| Crystal | Symmetry | Case | Functional | Remark | Work function [eV] |
|---|---|---|---|---|---|
| NpPd3 | P63/mmc | (0001) surface, 7.1 Å film | r2SCAN+SOC | - | 3.99 |
| Hf2Pt2InSb | I-42d | (110) surface, 6.7 Å film | mBEEF | - | 4.41 |
| NiTiHfSi2 | I-4m2 | (100) face, 9.5 Å thick | r2SCAN+rVV10 | - | 4.15 |
| Zn2Pt3Ti2 | R-3m | (0001) face, 19.9 Å thick | r2SCAN | - | 4.49 |
| InTeS2 | R-3m | (10-10) face, 4.4 Å thick | LDA | - | 5.25 |
| CuTiHf | P4/nmm | (110) face, 8.6 Å thick | r2SCAN | - | 4.00 |
| FeCo4Ni7 | P-1 | (001) surface, 6.0 Å film | PBEsol | - | 5.15 |
| CaRhSi | P4/nmm | (100) surface, 10.2 Å film | PBEsol | - | 3.45 |
| Sr3P2 | P-3m1 | (10-10) face, 4.4 Å thick | HSE06 | - | 2.70 |
| NiSe | P-3m1 | sheet, 4 layers | LDA | - | 4.90 |
| AlCu4 | - | (110) slab, ~12 Å thick ({210} of the parent cubic lattice), outermost Cu replaced by Ni | HSE06 | - | 4.40 |
| VMoC2 | - | (10-10) slab, approx. thickness 10 Å, Ge instead of the outermost C | HISS | - | 5.35 |
| CsCl-type PdCa | Pm-3m | (110) face, 7.4 Å thick | r2SCAN+D3(BJ)-ATM | - | 3.19 |
| In3Ir2 | - | (0001) slab, thickness ≈ 11 Å | optB88-vdW | - | 4.61 |
| Ta3Mo4 | - | (001) film, about 11 Å thick ({100} on the underlying cubic axes) | MS-PBEl | - | 3.71 |
| Zr2IrP | P21/m | (010) surface, 5.7 Å film | SG4 | - | 3.57 |
| SnLaMg2Ge | - | (100) slab, approx. thickness 9 Å, Cd instead of the outermost Mg | HSE06 | - | 3.26 |
| Ga3Ag3Mg | - | (10-11) slab, roughly 13 angstroms thick, using the ordered phase's crystallographic axes, outermost silver atoms replaced by lithium | HSE06 | - | 3.58 |
| CaPdPtGe2 | I-4m2 | (100) surface, 4.3 Å film | optB88-vdW | - | 4.09 |
| In2AuLa3Mg3 | P-62m | (10-10) face, 13.3 Å thick | HSE03 | - | 2.93 |
| Y2LaMg2 | Cmcm | (001) face, 5.5 Å thick | PBEsol | - | 3.39 |
| TaV2Co5 | I4/mmm | (100) surface, 5.4 Å film | r2SCAN | doubtful | 4.39 |
| PdRh2Ti3 | P4/mmm | (110) face, 8.2 Å thick | r2SCAN | - | 4.20 |
| AlY3 | Pm-3m | (111) face, 10.9 Å thick | SCAN+rVV10 | - | 3.57 |